HSE06 gives Ti on Ga's site with added H near the interface of amorphous Al2O3 on β-Ga2O3(-201) (2.3 Å on the β-Ga2O3 side of interface 1) (remark: one site in one model; one charge is only metastable; its depth differs with its charge; not checked against measurements) an ε(+1/0) above the β-Ga2O3 valence band maximum of 4.82 eV and an ε(+1/-1) above the β-Ga2O3 valence band maximum of 4.43 eV.

r2SCAN gives an O vacancy near the interface of amorphous SiO2 on β-Ga2O3(-201) (1.0 Å into the β-Ga2O3 from interface 1, at a site bonded to 3 Ga + 1 Si) (remark: one site in one model; one charge is only metastable; not converged with the cell's size; the same calculation in HSE06 missed its lab check) an ε(+2/+1) above the β-Ga2O3 valence band maximum of 3.03 eV.